At the r2SCAN level, MgPtAl (F-43m, cubic) shows a formation energy of -0.8 eV/atom.